Relaxed structures from a DFT study of interstitial H in amorphous In-La oxide (In:La = 5:1)

They can include metastable forms and reference structures, such as a clean host or a free molecule. Learned potentials proposed many of the starting structures, and made any amorphous part.

A periodic cell (HIn50La10O90, charge +1), relaxed in r2SCAN:
151
Lattice="12.8158 0 0 0 12.8158 0 0 0 12.8158" pbc="T T T"
In 3.477 10.736 0.017
O 11.546 11.503 0.143
In 9.495 8.003 0.397
O 8.431 9.788 0.436
O 1.314 10.335 0.532
O 2.667 12.641 0.748
O 6.197 7.896 0.759
In 7.242 0.715 0.957
In 0.465 12.42 1.038
In 9.707 11.285 1.097
In 4.095 7.832 1.194
O 4.212 3.744 1.329
O 2.007 7.313 1.345
In 3.42 1.675 1.409
In 6.52 10.054 1.369
O 9.973 4.406 1.553
In 11.594 5.72 1.723
O 11.432 7.811 1.663
O 12.489 1.464 1.764
O 7.994 2.438 1.817
O 6.933 5.307 1.823
In 10.209 2.262 1.927
O 4.195 9.869 1.882
O 5.393 1.344 1.955
In 6.12 3.407 2.119
O 0.242 4.341 2.149
La 2.476 5.073 2.228
O 8.739 7.293 2.261
O 6.98 11.898 2.355
La 0.824 9.058 2.581
O 2.271 2.618 2.838
In 6.608 7.203 2.823
O 0.084 11.43 2.935
O 9.647 0.527 3.041
O 9.843 10.476 2.986
In 8.793 5.164 3.053
O 4.471 7.199 3.256
In 10.095 8.354 3.415
O 6.545 9.234 3.405
In 0.239 2.427 3.529
In 5.665 0.235 3.677
In 11.072 12.062 3.831
O 10.796 5.992 3.9
O 10.952 2.793 3.987
In 4.447 9.623 3.972
O 5.459 3.392 4.149
O 3.736 0.766 4.346
O 11.918 8.844 4.296
O 7.453 6.121 4.446
O 2.388 10.377 4.353
O 1.545 7.554 4.522
O 8.486 3.65 4.575
O 2.8 4.894 4.557
In 3.468 2.81 4.714
O 12.407 0.624 4.807
In 8.991 1.636 4.758
In 1.042 11.93 4.814
La 7.804 10.836 4.879
O 5.266 11.323 4.903
O 7.171 0.63 5.06
In 12.439 6.889 5.051
In 3.788 6.551 5.284
O 9.134 8.715 5.272
O 1.228 2.691 5.376
In 10.746 4.255 5.445
In 6.674 4.274 5.578
O 10.153 11.54 5.615
O 3.896 8.592 5.764
O 12.576 5.114 6.037
In 1.772 9.066 5.991
In 3.777 12.378 6.045
In 7.622 7.347 6.089
In 11.051 9.612 6.193
O 0.211 10.545 6.254
O 5.651 6.047 6.376
In 1.698 4.452 6.473
O 6.64 9.197 6.537
O 1.757 0.061 6.566
O 9.39 5.185 6.716
In 0.059 1.528 6.779
O 3.735 3.597 6.771
O 9.054 1.443 6.944
O 11.791 7.747 6.857
O 2.576 6.242 7.162
O 4.764 0.836 7.339
In 6.913 0.957 7.274
O 11.203 3.052 7.307
O 7.834 11.748 7.273
O 6.969 3.256 7.401
In 4.773 9.311 7.548
O 3.551 10.999 7.611
In 9.933 12.354 7.666
In 10.498 6.527 7.907
O 10.03 10.132 7.949
O 8.382 7.541 7.969
O 11.955 0.156 8.115
O 1.259 3.055 8.135
In 9.014 3.431 8.105
O 1.632 9.042 8.06
In 7.864 9.806 8.171
In 3.404 2.312 8.326
La 1.045 11.378 8.463
La 4.843 5.567 8.569
In 1.436 7.167 8.734
In 12.288 3.845 8.904
O 4.467 7.809 8.899
O 12.573 5.904 9.108
In 4.532 12.18 9.149
O 5.848 10.433 9.193
O 2.721 0.633 9.277
O 6.342 0.562 9.362
O 9.703 5.115 9.46
O 10.468 7.717 9.637
O 4.529 3.377 9.884
O 9.535 11.943 9.868
O 8.468 2.637 10.033
O 2.691 5.909 9.984
In 8.435 7.003 10.013
In 10.321 9.844 10.024
H 2.171 5.115 10.179
O 8.149 9.27 10.232
O 12.273 10.765 10.164
O 6.44 6.46 10.405
In 6.432 2.379 10.555
O 11.735 2.939 10.609
O 3.285 11.47 10.844
La 5.457 8.656 10.85
La 7.37 11.811 10.949
In 11.784 6.836 10.959
O 0.765 7.929 10.961
La 11.023 0.484 11.108
In 2.438 0.5 11.35
La 9.594 4.009 11.693
O 0.447 0.638 11.884
O 10.952 8.775 11.894
In 12.767 9.832 11.925
O 6.262 0.842 11.97
In 4.016 4.044 12.011
In 2.265 6.871 11.998
O 6.256 3.867 12.099
O 8.679 6.428 12.086
O 3.474 8.676 12.112
O 2.81 2.299 12.26
O 1.934 4.827 12.406
O 11.654 5.365 12.364
O 5.664 10.648 12.357
La 0.251 3.104 12.624
In 6.564 5.909 12.553
O 4.367 6.134 12.55
O 10.626 2.212 12.733
O 8.863 12.685 12.681

A periodic cell (HIn50La10O90, charge +1), relaxed in HSE06:
151
Lattice="12.8158 0 0 0 12.8158 0 0 0 12.8158" pbc="T T T"
In 3.486 10.742 0.03
O 11.563 11.512 0.112
In 9.514 7.953 0.393
O 8.443 9.722 0.467
O 1.302 10.324 0.53
O 6.189 7.891 0.777
O 2.663 12.639 0.757
In 7.248 0.696 0.973
In 9.74 11.211 1.03
In 0.476 12.408 1.037
In 4.098 7.841 1.208
O 4.22 3.737 1.334
In 3.426 1.672 1.411
O 2.022 7.309 1.359
In 6.532 10.048 1.373
O 9.954 4.425 1.564
O 12.535 1.454 1.747
In 11.59 5.704 1.732
O 11.415 7.788 1.666
O 7.975 2.436 1.784
O 6.934 5.31 1.837
In 10.173 2.299 1.945
O 4.208 9.873 1.881
O 5.391 1.342 1.966
In 6.125 3.41 2.132
O 0.261 4.346 2.098
La 2.483 5.061 2.219
O 8.745 7.291 2.276
O 6.958 11.895 2.365
La 0.798 9.046 2.584
O 2.288 2.62 2.841
In 6.612 7.205 2.826
O 0.047 11.414 2.925
O 9.838 10.517 2.955
O 9.64 0.597 3.101
In 8.806 5.188 3.084
O 4.484 7.222 3.274
In 10.064 8.407 3.394
O 6.544 9.236 3.41
In 0.255 2.404 3.513
In 5.658 0.228 3.681
In 11.046 12.089 3.821
O 10.809 5.957 3.904
O 10.994 2.827 3.969
In 4.44 9.616 3.966
O 5.463 3.424 4.149
O 11.874 8.842 4.283
O 2.36 10.342 4.325
O 3.766 0.786 4.373
O 8.467 3.647 4.547
O 2.819 4.911 4.545
O 7.454 6.142 4.466
O 1.483 7.558 4.517
In 3.483 2.822 4.702
O 12.42 0.606 4.787
In 8.955 1.655 4.792
In 1.008 11.879 4.805
La 7.785 10.851 4.886
O 5.236 11.317 4.9
O 7.154 0.62 5.073
In 12.392 6.895 5.051
O 9.095 8.747 5.246
In 3.819 6.539 5.295
O 1.221 2.689 5.361
In 10.822 4.227 5.463
In 6.683 4.281 5.577
O 10.142 11.531 5.602
O 3.89 8.584 5.762
O 12.615 5.134 6.041
In 1.768 9.041 5.97
In 7.594 7.39 6.082
In 3.772 12.39 6.055
In 11.02 9.609 6.18
O 0.197 10.503 6.242
O 5.656 6.041 6.391
O 1.747 0.019 6.529
In 1.715 4.439 6.456
O 6.633 9.22 6.562
O 3.726 3.561 6.747
O 9.446 5.105 6.727
In 0.075 1.512 6.753
O 11.695 7.73 6.832
O 9.059 1.44 6.951
O 2.608 6.211 7.174
In 6.91 0.956 7.286
O 11.261 3.019 7.31
O 7.841 11.76 7.286
O 4.767 0.817 7.358
O 6.988 3.237 7.368
In 4.759 9.33 7.546
O 3.543 11.004 7.619
In 9.942 12.349 7.661
In 10.451 6.515 7.916
O 10.018 10.134 7.946
O 8.376 7.513 7.952
O 1.605 8.998 8.03
O 11.972 0.115 8.052
O 1.284 3.053 8.126
In 9.011 3.428 8.108
In 7.86 9.826 8.177
In 3.418 2.322 8.335
La 1.018 11.346 8.416
La 4.838 5.607 8.589
In 1.439 7.133 8.719
In 12.326 3.822 8.904
O 4.49 7.837 8.894
O 12.581 5.887 9.115
O 5.842 10.458 9.201
In 4.523 12.191 9.154
O 2.733 0.644 9.284
O 6.334 0.581 9.373
O 9.656 5.133 9.466
O 10.457 7.709 9.648
O 4.532 3.397 9.87
O 9.562 11.952 9.882
O 8.459 2.668 10.033
O 2.707 5.946 9.995
In 8.419 7.014 10.015
In 10.33 9.842 10.013
O 12.295 10.718 10.138
H 2.21 5.151 10.227
O 8.154 9.281 10.208
O 6.425 6.511 10.426
In 6.436 2.398 10.564
O 11.736 2.955 10.616
In 11.792 6.837 10.947
La 5.457 8.694 10.851
O 3.324 11.507 10.88
La 7.37 11.844 10.932
O 0.766 7.912 10.99
La 11.013 0.49 11.165
In 2.424 0.505 11.347
La 9.621 4.029 11.682
O 0.445 0.647 11.88
O 10.951 8.787 11.896
In 12.781 9.817 11.907
O 6.321 0.863 11.973
In 4.012 4.044 12.024
In 2.276 6.879 12.019
O 6.22 3.901 12.067
O 8.659 6.419 12.082
O 3.49 8.685 12.123
O 2.824 2.288 12.269
O 1.94 4.824 12.371
O 11.63 5.385 12.36
O 5.696 10.653 12.367
La 0.254 3.101 12.63
In 6.547 5.92 12.565
O 4.351 6.131 12.594
O 8.86 12.644 12.697
O 10.624 2.225 12.76

A periodic cell (HIn50La10O90, charge +1), relaxed in r2SCAN:
151
Lattice="12.8158 0 0 0 12.8158 0 0 0 12.8158" pbc="T T T"
In 8.899 8.241 0.145
O 8.26 10.172 0.346
O 11.463 11.539 0.312
O 1.301 10.437 0.523
O 6.345 8.007 0.672
O 2.73 12.707 0.669
In 7.241 0.914 0.967
O 4.313 3.788 1.084
In 4.203 7.864 1.141
In 0.451 12.458 1.099
In 9.579 11.539 1.243
In 3.486 1.785 1.257
O 2.154 7.374 1.384
In 6.373 10.233 1.351
O 9.996 4.417 1.586
In 11.616 5.779 1.707
O 12.5 1.52 1.82
O 6.951 5.385 1.823
O 11.911 7.828 1.839
O 4.148 9.904 1.89
O 5.381 1.443 2.009
In 10.273 2.288 1.972
In 6.136 3.49 2.119
O 8.856 7.416 2.101
O 8.014 2.396 2.23
O 0.258 4.388 2.246
La 2.527 5.116 2.193
O 7.004 12.027 2.303
La 0.947 9.077 2.616
O 2.357 2.637 2.781
In 6.711 7.31 2.764
O 9.734 0.462 2.979
In 8.8 5.222 3.027
O 9.84 10.49 2.989
O 0.199 11.49 3.027
O 4.561 7.284 3.253
In 10.255 8.408 3.274
O 6.599 9.321 3.306
In 0.265 2.543 3.524
In 5.67 0.251 3.677
O 10.771 6.084 3.843
In 11.118 12.008 3.869
O 10.929 2.796 4.042
In 4.513 9.531 3.967
O 5.446 3.513 4.12
O 11.982 8.973 4.328
O 7.461 6.196 4.386
O 3.8 0.755 4.497
In 8.908 1.682 4.64
In 3.493 2.82 4.629
O 2.79 4.91 4.554
O 1.585 7.641 4.592
O 8.534 3.75 4.678
O 2.572 10.59 4.688
O 5.376 11.258 4.827
O 12.36 0.628 4.879
La 7.853 10.785 4.889
In 12.451 6.96 5.004
In 1.042 12.012 4.95
O 7.14 0.666 5.085
O 9.248 8.712 5.179
In 3.86 6.504 5.307
O 1.216 2.641 5.361
In 10.635 4.379 5.403
In 6.678 4.31 5.589
O 10.169 11.525 5.647
O 3.92 8.539 5.765
O 12.538 5.138 5.93
In 3.806 12.07 5.973
In 7.935 7.279 6.076
In 1.813 9.075 6.132
In 11.063 9.623 6.202
In 1.632 4.45 6.409
O 5.623 5.942 6.409
O 0.254 10.594 6.369
O 6.748 9.136 6.46
O 9.386 5.559 6.601
O 1.839 0.135 6.72
In 12.54 1.613 6.754
O 3.623 3.425 6.753
O 11.849 7.79 6.832
O 9.053 1.398 6.9
O 2.599 6.133 7.196
In 6.901 0.936 7.297
O 11.042 3.205 7.293
O 7.794 11.713 7.284
O 4.662 0.597 7.419
O 6.979 3.209 7.385
In 4.909 9.178 7.501
In 2.877 1.775 7.643
O 3.593 10.835 7.661
In 9.865 12.323 7.696
In 10.644 6.565 7.95
O 0.983 2.998 7.997
O 8.349 7.639 8.037
O 10.03 10.111 7.989
In 8.992 3.312 8.127
O 11.857 0.178 8.151
O 1.548 8.94 8.183
In 7.868 9.769 8.217
La 4.729 5.399 8.633
La 0.927 11.272 8.588
In 12.158 3.942 8.949
In 1.618 7.034 8.864
O 4.523 7.735 8.858
O 12.563 5.964 9.149
In 4.698 12.032 9.112
O 5.939 10.313 9.196
H 1.19 1.602 9.335
O 6.382 0.531 9.394
O 1.909 0.941 9.362
O 9.739 5.027 9.36
O 10.448 7.692 9.693
O 9.466 11.885 9.92
O 8.557 2.473 10.021
In 8.412 6.883 9.951
In 10.264 9.814 10.085
O 4.814 3.56 10.225
O 2.797 5.946 10.206
O 12.187 10.763 10.302
O 6.434 6.299 10.38
O 8.128 9.167 10.387
O 11.81 2.846 10.586
O 3.234 11.679 10.627
In 6.511 2.374 10.677
La 5.456 8.498 10.829
La 10.955 0.506 11.132
In 11.716 6.884 11.086
La 7.374 11.774 11.082
O 0.613 8.037 11.196
In 2.349 0.56 11.405
La 9.512 3.99 11.726
In 3.672 4.264 11.821
O 0.367 0.62 11.98
O 6.164 0.828 12.041
O 8.648 6.415 12.028
In 2.188 6.962 12.018
O 10.743 8.762 12.039
O 3.469 8.716 12.075
In 12.546 9.848 12.149
O 2.63 2.419 12.192
O 7.127 3.701 12.301
O 5.51 10.667 12.287
O 11.635 5.329 12.386
In 6.583 5.712 12.498
O 4.489 6.179 12.571
O 8.857 0.08 12.679
La 0.187 3.146 12.656
O 1.83 4.963 12.654
In 3.407 10.76 12.735
O 10.635 2.253 12.771

A periodic cell (HIn50La10O90, charge +1), relaxed in HSE06:
151
Lattice="12.8158 0 0 0 12.8158 0 0 0 12.8158" pbc="T T T"
In 8.965 8.213 0.172
O 8.257 10.112 0.345
O 11.489 11.536 0.268
O 1.298 10.428 0.523
O 6.308 7.982 0.692
O 2.716 12.697 0.668
In 7.25 0.864 0.992
O 4.316 3.761 1.105
In 0.451 12.448 1.1
In 4.184 7.865 1.15
In 9.62 11.449 1.172
In 3.483 1.758 1.28
O 2.147 7.356 1.379
In 6.38 10.213 1.354
O 9.985 4.434 1.619
In 11.61 5.767 1.726
O 12.508 1.507 1.821
O 6.946 5.382 1.841
O 11.877 7.813 1.842
O 4.159 9.899 1.892
O 5.38 1.424 2.015
In 10.233 2.308 2.001
O 7.996 2.42 2.131
In 6.138 3.479 2.126
O 8.848 7.424 2.121
O 0.266 4.382 2.21
La 2.523 5.102 2.168
O 6.982 12.006 2.316
La 0.899 9.049 2.599
O 2.364 2.633 2.789
In 6.694 7.303 2.775
In 8.788 5.234 3.049
O 9.854 10.507 2.957
O 0.168 11.475 3.021
O 9.707 0.532 3.073
O 4.561 7.289 3.258
In 10.245 8.414 3.28
O 6.599 9.313 3.308
In 0.262 2.546 3.505
In 5.688 0.256 3.695
O 10.774 6.09 3.851
In 11.091 12.03 3.86
In 4.518 9.53 3.96
O 10.958 2.833 4.055
O 5.467 3.505 4.125
O 11.958 8.963 4.328
O 7.455 6.208 4.408
O 3.836 0.769 4.51
O 2.804 4.918 4.528
In 3.513 2.825 4.611
O 1.544 7.67 4.583
In 8.94 1.68 4.737
O 8.534 3.738 4.675
O 2.577 10.602 4.693
O 5.375 11.253 4.826
O 12.354 0.606 4.878
La 7.842 10.785 4.898
In 1.014 11.983 4.941
In 12.434 6.975 5.033
O 7.149 0.668 5.106
O 9.241 8.739 5.164
O 1.176 2.64 5.346
In 3.879 6.485 5.311
In 10.654 4.401 5.407
In 6.683 4.295 5.603
O 10.161 11.509 5.635
O 3.93 8.525 5.752
O 12.558 5.146 5.921
In 3.804 12.067 5.961
In 7.992 7.292 6.071
In 1.835 9.079 6.11
In 11.056 9.624 6.198
In 1.639 4.434 6.379
O 5.585 5.876 6.429
O 0.25 10.572 6.354
O 6.763 9.139 6.467
O 9.42 5.603 6.569
O 1.85 0.108 6.686
In 12.52 1.625 6.723
O 3.584 3.384 6.715
O 11.798 7.786 6.843
O 9.079 1.375 6.926
O 2.589 6.113 7.187
In 6.905 0.918 7.309
O 11.031 3.226 7.313
O 7.808 11.712 7.294
O 4.656 0.581 7.424
O 7.028 3.17 7.366
In 4.921 9.196 7.48
In 2.861 1.742 7.605
O 3.606 10.832 7.649
In 9.881 12.305 7.699
O 0.972 2.973 7.979
In 10.62 6.56 7.981
O 8.354 7.639 8.037
O 10.034 10.114 7.988
O 11.874 0.166 8.093
O 1.539 8.926 8.146
In 9 3.286 8.168
In 7.872 9.771 8.216
La 0.909 11.266 8.538
La 4.705 5.469 8.678
In 1.568 7.025 8.821
O 4.571 7.777 8.852
In 12.187 3.916 8.951
O 12.533 5.943 9.147
In 4.689 12.037 9.108
O 5.941 10.344 9.2
O 1.922 0.93 9.347
H 1.201 1.581 9.294
O 6.372 0.543 9.396
O 9.652 5.043 9.361
O 10.44 7.683 9.723
O 9.5 11.904 9.935
O 8.573 2.459 10.05
In 8.393 6.9 9.955
In 10.271 9.818 10.079
O 4.827 3.597 10.245
O 2.775 6.007 10.161
O 8.141 9.212 10.342
O 12.214 10.721 10.257
O 6.416 6.383 10.412
O 11.799 2.865 10.599
In 6.524 2.403 10.684
O 3.265 11.709 10.651
La 5.462 8.56 10.826
In 11.719 6.886 11.103
La 7.382 11.805 11.054
La 10.933 0.538 11.18
O 0.614 8.012 11.222
In 2.324 0.558 11.403
La 9.496 4.015 11.743
In 3.696 4.224 11.863
O 0.355 0.633 11.985
O 6.24 0.855 12.038
O 8.64 6.44 12.027
In 2.217 6.949 11.998
O 10.763 8.791 12.041
O 3.482 8.724 12.084
In 12.587 9.85 12.101
O 2.64 2.392 12.218
O 7.134 3.79 12.23
O 5.529 10.688 12.305
O 11.615 5.341 12.401
In 6.565 5.766 12.514
O 1.843 4.943 12.618
O 4.454 6.154 12.599
O 8.872 0.034 12.703
La 0.177 3.145 12.665
In 3.42 10.764 12.75
O 10.62 2.275 12.804

A periodic cell (HIn50La10O90, charge +1), relaxed in r2SCAN:
151
Lattice="12.8158 0 0 0 12.8158 0 0 0 12.8158" pbc="T T T"
In 3.451 10.757 0.026
O 11.517 11.505 0.192
In 9.477 8.043 0.405
O 8.407 9.828 0.457
O 1.302 10.364 0.561
O 2.655 12.689 0.706
O 6.179 7.919 0.757
In 7.244 0.725 1.005
O 4.302 3.694 1.024
In 9.684 11.316 1.145
In 0.437 12.435 1.064
In 4.085 7.851 1.199
In 3.446 1.734 1.259
O 2.018 7.333 1.38
In 6.491 10.071 1.372
O 9.991 4.394 1.57
In 11.613 5.731 1.728
O 11.433 7.819 1.681
O 12.469 1.499 1.791
O 6.92 5.323 1.842
In 10.226 2.252 1.936
O 4.182 9.897 1.897
O 5.366 1.345 1.973
O 7.988 2.383 2.01
In 6.121 3.408 2.04
La 2.549 5.061 2.185
O 0.261 4.382 2.26
O 8.736 7.314 2.26
O 6.965 11.897 2.384
La 0.837 9.059 2.607
O 2.334 2.647 2.767
In 6.604 7.231 2.805
O 9.648 0.498 3.025
In 8.802 5.194 3.032
O 9.834 10.481 3.024
O 0.08 11.44 2.955
O 4.469 7.206 3.262
In 10.1 8.356 3.426
O 6.526 9.25 3.419
In 0.27 2.474 3.532
In 5.616 0.213 3.679
O 10.766 5.988 3.926
In 11.079 12.083 3.861
O 10.925 2.763 4.017
O 5.402 3.495 4.045
In 4.426 9.631 3.987
O 11.928 8.834 4.305
O 3.721 0.768 4.393
O 7.484 6.194 4.439
O 2.364 10.352 4.381
O 8.46 3.71 4.574
O 2.814 4.889 4.576
O 1.56 7.535 4.578
In 8.898 1.684 4.674
In 3.475 2.81 4.684
O 12.433 0.64 4.815
La 7.818 10.853 4.844
In 1.03 11.908 4.844
O 5.238 11.323 4.94
O 7.142 0.618 5.054
In 12.438 6.869 5.052
In 3.772 6.573 5.287
O 9.109 8.742 5.266
O 1.291 2.672 5.364
In 10.756 4.243 5.447
In 6.645 4.409 5.425
O 10.16 11.547 5.635
O 3.897 8.606 5.788
O 12.609 5.071 5.988
In 1.762 9.038 6.05
In 7.568 7.414 6.094
In 3.75 12.387 6.088
In 11.028 9.593 6.2
O 0.195 10.518 6.283
O 5.653 6.09 6.369
In 1.733 4.45 6.459
O 6.656 9.266 6.55
O 1.73 0.038 6.602
In 0.085 1.515 6.788
O 3.843 3.552 6.805
O 9.395 5.025 6.808
O 11.665 7.688 6.806
O 8.989 1.527 6.93
H 5.616 3.151 7.207
O 6.602 3.161 7.193
O 2.621 6.205 7.207
In 6.912 0.864 7.289
O 7.869 11.76 7.273
O 4.759 0.812 7.393
O 11.321 3.041 7.367
In 4.796 9.389 7.534
O 3.504 11.004 7.649
In 9.945 12.363 7.668
In 10.461 6.491 7.943
O 8.371 7.516 7.963
O 10.032 10.136 7.963
O 11.941 0.151 8.12
O 1.329 3.046 8.107
O 1.546 8.96 8.104
In 9.268 3.339 8.181
In 7.88 9.827 8.192
In 3.393 2.328 8.39
La 1.014 11.317 8.488
La 4.746 5.676 8.65
In 1.58 7.092 8.89
O 4.467 7.917 8.888
In 12.436 3.866 8.968
O 12.579 5.926 9.113
O 5.858 10.497 9.198
In 4.507 12.2 9.194
O 2.697 0.643 9.291
O 6.336 0.596 9.403
O 9.681 5.127 9.525
O 10.442 7.724 9.648
O 8.548 2.503 9.94
O 9.505 11.933 9.871
O 4.606 3.396 9.966
In 8.402 7.019 10.029
In 10.314 9.848 10.043
O 2.829 5.921 10.146
O 8.124 9.279 10.238
O 12.253 10.786 10.201
O 6.39 6.503 10.418
In 6.505 2.404 10.627
O 11.776 2.905 10.596
O 3.233 11.466 10.844
La 5.44 8.696 10.861
In 11.758 6.835 10.964
O 0.718 7.958 11.018
La 7.358 11.835 10.976
La 10.976 0.509 11.106
In 2.332 0.484 11.337
La 9.473 4.041 11.736
In 3.662 4.187 11.783
O 0.37 0.615 11.923
O 10.924 8.797 11.904
O 6.245 0.884 12.028
In 2.237 6.895 11.993
In 12.733 9.848 11.971
O 2.626 2.355 12.144
O 6.991 3.892 12.058
O 8.654 6.497 12.095
O 3.466 8.693 12.133
O 11.618 5.376 12.385
O 5.636 10.688 12.366
In 6.545 5.882 12.545
La 0.171 3.123 12.644
O 1.81 4.904 12.611
O 4.377 6.092 12.603
O 10.579 2.219 12.732
O 8.841 12.705 12.705

A periodic cell (HIn50La10O90, charge +1), relaxed in HSE06:
151
Lattice="12.8158 0 0 0 12.8158 0 0 0 12.8158" pbc="T T T"
In 3.455 10.754 0.036
O 11.532 11.511 0.156
In 9.498 7.994 0.405
O 8.411 9.757 0.487
O 1.29 10.349 0.557
O 2.647 12.678 0.724
O 6.165 7.907 0.772
In 7.246 0.698 1.015
O 4.306 3.679 1.048
In 9.715 11.231 1.072
In 0.44 12.423 1.065
In 4.084 7.849 1.202
In 3.444 1.718 1.287
O 2.033 7.322 1.379
In 6.497 10.063 1.375
O 9.974 4.409 1.592
In 11.604 5.715 1.739
O 11.418 7.797 1.687
O 12.482 1.486 1.788
O 7.971 2.395 1.925
O 6.92 5.322 1.85
O 4.189 9.89 1.89
O 5.367 1.337 1.982
In 10.191 2.28 1.959
In 6.124 3.407 2.062
O 0.268 4.377 2.219
La 2.538 5.051 2.172
O 8.74 7.31 2.276
O 6.943 11.891 2.394
La 0.815 9.045 2.604
O 2.338 2.648 2.776
In 6.603 7.23 2.807
O 0.04 11.425 2.946
O 9.825 10.52 2.993
O 9.63 0.578 3.109
In 8.805 5.212 3.061
O 4.478 7.217 3.27
In 10.075 8.4 3.409
O 6.521 9.251 3.418
In 0.272 2.46 3.519
In 5.621 0.218 3.691
In 11.05 12.111 3.849
O 10.781 5.963 3.935
O 10.961 2.799 4.022
O 5.4 3.513 4.048
In 4.419 9.633 3.974
O 11.89 8.835 4.293
O 3.756 0.797 4.418
O 2.337 10.328 4.351
O 8.428 3.701 4.549
O 7.478 6.208 4.457
O 2.826 4.905 4.565
O 1.507 7.544 4.564
In 8.891 1.702 4.745
In 3.478 2.825 4.679
O 12.441 0.622 4.8
La 7.804 10.864 4.841
In 0.993 11.862 4.835
O 5.21 11.323 4.934
O 7.138 0.611 5.072
In 12.403 6.884 5.058
O 9.08 8.768 5.243
In 3.8 6.566 5.291
O 1.275 2.681 5.354
In 6.641 4.414 5.426
In 10.821 4.242 5.463
O 10.153 11.537 5.623
O 3.895 8.606 5.775
O 12.639 5.101 6.006
In 1.766 9.019 6.025
In 7.554 7.44 6.093
In 3.743 12.405 6.092
In 11.002 9.59 6.189
O 0.185 10.48 6.272
In 1.747 4.448 6.448
O 5.654 6.085 6.378
O 1.721 0.005 6.566
O 6.659 9.284 6.567
In 0.1 1.502 6.763
O 3.827 3.523 6.791
O 9.447 4.973 6.815
O 11.595 7.68 6.793
O 8.993 1.53 6.948
H 5.593 3.133 7.164
O 6.575 3.14 7.159
O 2.638 6.196 7.2
In 6.907 0.865 7.299
O 7.88 11.776 7.288
O 4.757 0.797 7.412
O 11.361 3.022 7.388
In 4.79 9.414 7.519
O 3.501 11.015 7.651
In 9.954 12.35 7.668
In 10.428 6.484 7.956
O 8.371 7.49 7.951
O 10.023 10.133 7.961
O 11.955 0.118 8.058
O 1.351 3.054 8.102
O 1.541 8.934 8.072
In 9.317 3.328 8.2
In 7.878 9.847 8.193
In 3.403 2.342 8.405
La 0.991 11.29 8.443
La 4.739 5.721 8.677
In 1.557 7.077 8.864
O 4.526 7.951 8.872
In 12.471 3.847 8.982
O 12.581 5.907 9.126
O 5.855 10.533 9.205
In 4.497 12.213 9.197
O 2.714 0.664 9.311
O 6.332 0.622 9.406
O 9.658 5.136 9.533
O 10.437 7.716 9.664
O 8.568 2.511 9.943
O 9.534 11.94 9.887
O 4.597 3.413 9.985
In 8.393 7.031 10.03
In 10.322 9.846 10.036
O 2.833 5.986 10.117
O 8.128 9.293 10.213
O 12.28 10.735 10.17
O 6.386 6.557 10.437
In 6.524 2.422 10.623
O 11.795 2.906 10.609
La 5.45 8.737 10.855
O 3.265 11.499 10.878
In 11.761 6.826 10.962
O 0.712 7.936 11.045
La 7.357 11.869 10.953
La 10.963 0.522 11.164
In 2.322 0.485 11.346
La 9.467 4.056 11.741
In 3.679 4.156 11.822
O 0.368 0.618 11.928
O 10.92 8.815 11.911
In 12.75 9.831 11.948
O 6.305 0.903 12.021
O 7.002 3.942 11.994
In 2.259 6.888 11.982
O 8.647 6.495 12.088
O 3.486 8.693 12.135
O 2.635 2.334 12.18
O 11.594 5.386 12.39
O 5.665 10.696 12.375
In 6.537 5.897 12.549
O 1.823 4.893 12.581
O 4.372 6.068 12.612
La 0.168 3.118 12.655
O 8.838 12.658 12.721
O 10.571 2.233 12.76
